ZrSi2(010)/FeP2(010), fit 3 | r2SCAN+rVV10 (remark: this method failed a lab check: work of separation) | work of separation (WoS) 2.62 J m⁻²